## PF3_ads on molybdenum (110)
rev-vdW-DF2 results
zero-point energy change on adsorption: 0.03 eV
net Bader charge on the adsorbate: -0.52 e
work function change on adsorption (one adsorbate per 1.12 nm²): 0.30 eV
highest harmonic wavenumber of the adsorbate: 772 cm-1

## bare Cu(111) surface, tetrakis(tert-butoxo)hafnium adsorbed on a full inhibitor layer of butanethiol (bound by BuSH → C4H9S* + ½ H2; 6.1 per nm²), 1.48 nm² cell, gas at 10 Pa
transition-state theory on optB88-vdW//r2SCAN+rVV10 results
remark: not checked against measurements; with estimated vibrations
log10 of the equilibrium fractional coverage by the intact molecule, ignoring reactions (250 °C): -9.2

## beta-Si3N4, Fe interstitial defect (Fe_i), net spin 3 μB at charge +1 and 2 μB at charge 0
DFT-HSE06 results
remark: such energies were too low in their lab check
vertical emission energy if radiative (electron capture at charge +1): 0.56 eV
vertical photoionization energy (electron release from charge 0): 1.61 eV
vertical emission energy if radiative (hole capture at charge 0): 4.16 eV
vertical photoionization energy (hole release from charge +1): 5.21 eV

## gas-phase dissociation Al(Me-amd) → Al + Me-amd, Me-amd: N,N'-dimethylacetamidinato
CCSD(T)//ωB97X-D3(BJ) results
remark: not checked against measurements
bond dissociation energy at 0 K: 4.41 eV

## thermal ALD of Ni2Si on Ni-terminated δ-Ni2Si(100) (axes b < a < c) from NiCp2, then Si2Cl6, then H2, doses: 10 Pa for 2 s then 100 Pa for 10 s then 100 Pa for 10 s, with 5 s purges
a mean-field microkinetic model on rev-vdW-DF2 (worse than guessing on published processes) results
remark: this model missed its lab check; the model has no sink for the precursor's carbon, so any that stays limits growth; no sign that the precursor is stable; rests on which adsorbates are assumed to crowd each other; the precursor may go on decomposing, so the real window may end far lower; the film may be impure; a dose's limit may be the assumed depth at some temperatures
highest temperature of the ALD window (scanned from 50 to 400 °C): 400 °C

## dehydrated surface of amorphous SiO2 bearing strained, exposed Si centers and 1.4 free OH groups per square nanometer, reaction Hf(NMe2)4 → HfC4H12N2* + C2H6N* + C2H6N* (Hf(NMe2)4 = tetrakis(dimethylamido)hafnium) at a full inhibitor layer of butanethiol (bound by BuSH → C4H9S* + H*; 0.7 per nm²), 1.45 nm² cell
r2SCAN+rVV10 results
remark: an unconfirmed saddle; one patch of a glass that a learned potential made; the slab has a lower form
reacting N-Si distance at the transition state (shorter of two): 1.89 Å
reacting N-Si distance at the transition state (longer of two): 2.42 Å
reacting Si-O distance at the transition state (shorter of two): 1.68 Å
reacting Si-O distance at the transition state (longer of two): 1.92 Å
reacting Hf-O distance at the transition state: 2.40 Å

## bcc W(110) / Rh2Si-terminated MnP-type RhSi(101) junction, listed from the bottom up, matched at 11:3 surface cells, strained by up to 2.2%, each crystal's close-packed rows turned from the last one's by 4°
RPBE results
remark: the same calculation in r2SCAN missed its lab check; an idealized interface
work of adhesion (between the lower W and the upper RhSi): 3.28 J/m²

## gas-phase reaction NiCp(NO) → NiCp + NO
optB88-vdW//PBE0-D3(BJ) results
remark: not checked against measurements
reaction enthalpy at 298 K: 392.8 kJ/mol